## Zr5Te2Se2 (C2/m, #12), biaxial ε∥ = +1%, (100) plane
LDA results
unit-cell parameter a: 14.64 Å
lattice constant b: 3.730 Å
lattice parameter c: 10.19 Å
mass density: 7.126 g/cm^3
average nearest-neighbour interatomic distance: 2.776 Å
shortest bond length from Se to its first coordination sphere: 2.716 Å

## HfAlC2 (R-3m, #166), biaxial ε∥ = -1%, (0001) plane
GGA-PBE results
unit-cell parameter a: 3.198 Å
lattice parameter c: 15.15 Å
mass density: 8.517 g/cm^3
average nearest-neighbour interatomic distance: 2.222 Å
shortest bond length from Al to its first coordination sphere: 2.207 Å
d_max from Al to its first coordination shell: 2.207 Å